With HSE06@PBE, we obtain for the (110) surface of HfSnO4 (space group C2/m) (11.3 Å film) a computed smallest direct gap of 4.097 eV.
With SevenNet-0 (machine-learned potential), we obtain for LaIn₂ScO₆ (space group R3) a shear modulus (Hill average) of 50.84 GPa, a Young's modulus (Hill average) of 135.1 GPa, an elastic constant C11 of 228.5 GPa, an elastic constant C12 of 120.7 GPa, an elastic constant C13 of 88.11 GPa and an elastic constant C33 of 162.9 GPa.
Calculations on an ordered MnS₀.₅Se₀.₅(112̄0) slab (space group P3m1) (8.0 Å film) with DFT (PBEsol) (remark: not the ground state) yield a net moment of 2.48 μB/atom.
Calculations on Pb replacing Al (next to 1 As and 3 P) in Al₃P₂As (space group Imm2) (1 in 15) with DFT (PBEsol) yield a computed widest gap near the Fermi level of 1.165 eV and a computed gap between filled and empty levels of 0.000 eV.
Calculations on a MgCdZnO₃(100) slab (space group P2₁/m) (5.5 Å film) with SevenNet-l3i5+D3(BJ) (machine-learned potential) yield a surface energy of 1.91 J/m2.
Calculations on a β-NaFeO2-type MgSiN₂(100) slab (13.2 Å film) with DFT (PBEsol) yield an ionization energy of 4.86 eV.
With DFT (LDA), we obtain for an ordered GaP₀.₅As₀.₅(112̄0) slab (space group P3m1) (7.8 Å film) an ionization energy of 5.56 eV.
With GFN1-xTB (tight binding), we obtain for a neutral Se vacancy (site 1 of 7) in TiZr₃SSe₇ (space group P3m1) (36-atom cell) (remark: doubtful: it relaxed to a cell whose proportions differ from the given one's by over 8%) a density of states within about 0.4 eV of the Fermi level of 0.796 states/eV per atom.